Calculated properties

r2SCAN+rVV10 gives C$_{6}$H$_{16}$CoN$_{10}$O$_{8}$ in P$\bar{1}$, triclinic a NN Co–O separation of 2.07 Å.
r²SCAN predicts that Au$_{6}$MgLi$_{5}$ in P2/m, monoclinic has a NN Li–Au separation of 2.66 Å and a NN Mg–Au separation of 2.75 Å.
r²SCAN predicts that In$_{2}$BiTeO$_{8}$ in Cmmm, orthorhombic has a NN Te–O separation of 1.94 Å, a NN Bi–O separation of 2.13 Å and a NN In–O separation of 2.14 Å.
r²SCAN gives BaIrCu2 in R-3m a NN Ir–Cu separation of 2.50 Å and a NN Ba–Cu separation of 3.00 Å.